TiP3N6 in P-62c, no. 190
functional: r²SCAN+rVV10
formation enthalpy: -0.49 eV per atom